Computed values

(101) surface of α-cristobalite SiO$_{2}$ with 4.9 Q³ silanols/nm², band of the Si-O stretch of OH bonded to Si (mixed with the motion of the slab's own bonds; the higher in wavenumber of 2 such; 2 modes per cell) at the reacting site after the step O-SiMe3* + AlMe3 → O-AlMe2* + SiMe4 (earlier: SiMe3(NMe2) binds at O-H and loses NMe2 as HNMe2), supercell cross-section 1.6 nm² | r²SCAN+rVV10 (remark: such values missed their lab check in r2SCAN+rVV10; the product may have lower forms) | intensity-weighted average harmonic wavenumber: 978 1/cm | harmonic frequency ω of the deuterated analog (D for H): 953 1/cm